Computed values

When Ru (No. 194) (one-dimensional strain normal to (10-10), laterally clamped) is calculated with DFT-r2SCAN, the longitudinal stiffness coefficient in the linear elastic regime is 603 GPa.